Task: estimate the hybrid DFT (HSE06) result for Ca2Cu3Ga [P63/mmc].
Answer: calculated band gap 0.00 eV

Q: What does hybrid DFT (HSE06) give for the neutral arsenic vacancy (V_As) (4-fold site) in Sr3Cu2Zn2As4 [#164] (33-atom cell, from the pure elements) (remark: doubtful: it includes the strain energy of another functional's geometry)?
A: The formation energy is 3.35 eV.

Q: What does DFT (PBEsol) give for aluminum-site silicon (Si_Al) (next to 6 Al and 8 Ru) in Ru3PtAl4 [#47] (1 in 16)?
A: The energy of substitution is -0.43 eV.

Task: estimate the rVV10 result for oxygen-site nitrogen (N_O) (1-fold site) in BaH5O3Br [#129] (1 in 12).
Answer: net spin magnetic moment per cell 1 μ_B

Task: estimate the hybrid DFT (HSE06) result for Cs4NiO4 [#12].
Answer: a-axis length 10.44 Å, unit-cell parameter b 6.613 Å, lattice parameter c 6.761 Å, density 5.003 g/cm³, average nearest-neighbor distance ⟨dNN⟩ 2.306 Å and angle β between the conventional lattice vectors a and c 111.5 degrees

Q: What does DFT (r2SCAN) give for Na2TeF6 [#149]?
A: The formation enthalpy is -2.56 eV per atom.

Task: estimate the MS-PBEl result for W2Al [#164].
Answer: electronic density of states near the Fermi level (within about 0.2 eV) 0.493 states/eV per atom and average Fermi velocity 5.944 10⁵ m/s

Q: What does DFT (PBEsol) give for Ta11Nb [#65]?
A: The incompressibility is 205 GPa.

Task: estimate the r2SCAN+rVV10 result for BaSrTe2 [#166].
Answer: calculated band gap 1.97 eV

Task: estimate the DFT (PBEsol) result for Zr2Au2AlGa [#115].
Answer: hole effective mass mh* harmonically averaged over directions 0.269 m₀, Voigt–Reuss–Hill shear modulus 55.02 GPa, Young's modulus E in the Hill approximation 144.6 GPa, energy of mixing ΔE_mix (reference states: ZrAuGa and ZrAuAl, both in space group F-43m) -0.117 meV atom⁻¹, VRH Poisson's ratio 0.314 and polycrystalline longitudinal sound velocity 4.692 km/s

Q: What does PET-OMat-S (machine-learned potential) give for a neutral native palladium interstitial (Pd_i) in MgPd7Te2 [#139] (30-atom cell, from the pure elements)?
A: The formation energy is -0.03 eV.

Task: estimate the hybrid DFT (HSE06) result for La2Ni3Pd2Au2 [#42].
Answer: V/N 17.7 Å³/atom

Q: What does hybrid DFT (HSE06) give for the neutral tellurium vacancy (V_Te) (next to 4 Zn) in MgZn6Se5Te2 [#160] (42-atom cell, from the pure elements) (remark: doubtful: it includes the strain energy of another functional's geometry)?
A: The formation energy is 2.86 eV.

Task: estimate the hybrid DFT (HSE06) result for a neutral Se vacancy in a sheet of HgSe (32-atom cell) (remark: doubtful).
Answer: CBM depth below vacuum 4.05 eV

Q: What does DFT (PBEsol) give for Sr2NiCu [#160]?
A: The electronic density of states near the Fermi level (within about 0.4 eV) is 0.692 states/eV per atom.

Task: estimate the r2SCAN+rVV10 result for oxygen-site chlorine (Cl_O) (next to 2 Al and 1 As) in AlAsO4 [#65] (1 in 32).
Answer: energy of substitution 6.09 eV

Q: What does evGW0@PBEsol give for a nanosheet of HfS2 [#166] (3 layers)?
A: The calculated band gap is 2.24 eV.
As measured, bulk HfS2 (phase not stated) has a band gap of 1.96 eV (single crystal, 298 K, indirect, E perpendicular to c, optical transmission).

Task: estimate the PET-OMat-S (machine-learned potential) result for Ba4CoNi3Ga8 [Cm].
Answer: speed of sound (shear waves, polycrystal) 1.825 km/s and Debye temperature ΘD from the average sound velocity 214.9 K

Q: What does DFT (r2SCAN) give for FeIr3Zn2 [Cmmm]?
A: The incompressibility is 242 GPa.

Q: What does MACE-MPA-0 (machine-learned potential) give for CaLa4Zn5 [#123]?
A: The V/N is 26.4 Å³/atom.

Task: estimate the hybrid DFT (HSE06) result for potassium-site cesium (Cs_K) (12-fold site) in K3CrO8 [#121] (1 in 6).
Answer: calculated largest energy gap near the Fermi level 3.887 eV, calculated E_LUMO − E_HOMO 3.887 eV, net spin magnetic moment per cell 2 μ_B and maximum local spin moment 1.229 μ_B

Q: What does DFT (PBEsol) give for the (0 0 1) surface of CaMgPd [#62] (12.6 Å film)?
A: The electronic density of states near the Fermi level (within about 0.2 eV) is 0.416 states/eV per atom.

Task: estimate the HSE06+D3 result for Bi4Sb2Se4S2Te3 [#2].
Answer: energy of mixing ΔE_mix (reference states: Bi6Se4S2Te3 and Sb6Se4S2Te3, both in space group P-1) -3.339 meV atom⁻¹

Task: estimate the SCAN result for CdMg2ZnTe4 [Pmm2] (remark: doubtful: it includes the strain energy of another functional's geometry).
Answer: energy of mixing ΔE_mix (reference states: CdZn3Te4 and CdMg3Te4, both in space group Pmm2) 9.157 meV atom⁻¹

Task: estimate the DFT (LDA) result for Rb9BaCu2Sb4 [#1] (far pair) (remark: doubtful).
Answer: net spin magnetic moment per cell 0.000 μ_B

Q: What does SOGGA give for the (10-10) surface of Cu4Zn3Al2 [#164] (14.3 Å film) (remark: doubtful: the cells may differ in a second way, such as a distortion that only some of them made, so their differences needn't come from the stated change)?
A: The electronic density of states near the Fermi level (within about 0.2 eV) is 0.304 states/eV per atom.

Task: estimate the DFT (r2SCAN) result for BaAgVTe3 [#11].
Answer: a-axis length 8.478 Å, unit-cell parameter b 4.393 Å, lattice parameter c 10.02 Å, density 6.327 g/cm³, average nearest-neighbor distance ⟨dNN⟩ 2.905 Å and angle β between the conventional lattice vectors a and c 107.3 degrees

Q: What does SCAN+rVV10 give for the (0 1 0) surface of Sc4CoSb [#15] (12.2 Å film) (remark: doubtful: it includes the strain energy of another functional's geometry)?
A: The surface energy is 1.00 J/m2.

Q: What does DFT (PBEsol) give for BaAuCu [#187] (remark: doubtful)?
A: The electronic density of states near the Fermi level (within about 0.4 eV) is 0.406 states/eV per atom.

Q: What does r2SCAN+SOC give for Y3PdAl5 [#189]?
A: The V/N is 20.6 Å³/atom.

Task: estimate the rVV10 result for NbW2S5Te [#8].
Answer: V/N 20.5 Å³/atom

Q: What does DFT (r2SCAN) give for the (110) surface of Al2AsSb [Amm2] (7.7 Å film)?
A: The WF is 4.49 eV.